formula  case  method  remark  transition level above valence band of amorphous In3GaZn2O8 (+4/+3) [eV]  transition level below conduction band of amorphous In3GaZn2O8 (+4/+3) [eV]  transition level above valence band of amorphous HfO2 (+4/+3) [eV]  transition level below conduction band of amorphous HfO2 (+4/+3) [eV]  transition level above valence band of amorphous In3GaZn2O8 (+3/+2) [eV]  transition level below conduction band of amorphous In3GaZn2O8 (+3/+2) [eV]
near-interface N_O in an a-HfO2/a-In3GaZn2O8 stack  2.6 Å into the amorphous In3GaZn2O8 from interface 1, at a site bonded to 3 In + 1 Zn  HSE06 hybrid DFT  one site in one model; a metastable level; the glass itself may hold the carrier; includes a wider rearrangement of the stack; not converged with the cell's size; its depth differs with its charge; this method missed its lab check  2.08  0.18  2.39  3.16  2.20  0.07